Computed values

- SiCl$_2$/α-cristobalite SiO$_2$(101), single-silanol density 4.9 nm⁻², coverage 0.61 per nm², reacted: SiOHCl2 (with OH from the surface, on Si): r²SCAN+rVV10 (remark: this method missed its lab check; other products may be lower) reaction energy for chemisorption from the gas, with reaction at the surface (negative = exothermic) -1.90 eV
- Hf(MeCp)2Me(OMe) adsorbed on bare Cu2O(111), coverage 0.81 per nm², reacted: split into HfC13H17O (on O) and CH3 (on Cu), 1 Hf-C bond opened: HSE06-D3//r²SCAN+rVV10 (remark: not checked against measurements; other products may be lower) reaction energy for chemisorption from the gas, with reaction at the surface (negative = exothermic) -3.10 eV
- SiH3(NMe2) adsorbed on fluorinated wurtzite ZnO(10-10), with 11.9 F per nm², coverage 0.75 per nm², reacted: split into SiC2H8N (on O) and H (on Zn), 1 Si-H bond opened: ωB97M-V//r²SCAN+rVV10 (remark: not checked against measurements; the surface is metastable, as it has a lower form; other products may be lower) reaction energy for chemisorption from the gas, with reaction at the surface (negative = exothermic) -1.54 eV
- Si(nPr)Cl3 adsorbed on amorphous Al2O3 with 7.2 OH per nm², coverage 0.90 per nm², reacted: split into SiC3H7Cl2 (on O) and Cl (unbound), 1 Si-Cl bond opened: ωB97M-V//r²SCAN+rVV10 (remark: not checked against measurements; one small patch, and a learned potential made the glass; the surface is metastable, as it has a lower form; other products may be lower) reaction energy for chemisorption from the gas, with reaction at the surface (negative = exothermic) -1.45 eV
- OH on the (100)-(2×1) face of diamond with one H per dimer atom, coverage 0.99 per nm², reacted: OH2 (with H from the surface, unbound): ωB97M-V//r²SCAN+rVV10 (remark: not checked against measurements) reaction energy for chemisorption from the gas, with reaction at the surface (negative = exothermic) -0.86 eV
- SiMeCl3 adsorbed on bare Ru(0001), coverage 0.99 per nm², reacted: split into SiCH3Cl2 (on Ru) and Cl (on Ru), 1 Si-Cl bond opened: vdW-DF2 (remark: the same calculation in r2SCAN+rVV10 missed its lab check; other products may be lower) reaction energy for chemisorption from the gas, with reaction at the surface (negative = exothermic) -1.81 eV
- Ga(NMe2)3 adsorbed on hydroxylated β-Ga2O3(010), with 5.8 terminal OH and 5.8 bridging OH per nm², coverage 0.73 per nm², reacted: GaC6H19N3 (with H from the surface, on Ga and O): r²SCAN+rVV10 (remark: not checked against measurements; counts from the monomer, though the vapour can be largely dimers; other products may be lower) reaction energy for chemisorption from the gas, with reaction at the surface (negative = exothermic) -2.68 eV
- AlMe3 adsorbed on GaN(0001), with OH on three in four of the top Ga atoms and H2O on the rest, coverage 0.95 per nm², reacted: split into AlCH3 (on O) and C2H6 (unbound), 2 Al-C bonds opened and 1 C-C bond formed: RPBE-D3//r²SCAN+rVV10 (remark: not checked against measurements; electrons probably enter the slab's conduction band, so it's sensitive to the cell and method; the slab has an unscreened polarization field; counts from the monomer, though the vapour can be largely dimers; the surface is metastable, as it has a lower form; other products may be lower) reaction energy for chemisorption from the gas, with reaction at the surface (negative = exothermic) -1.33 eV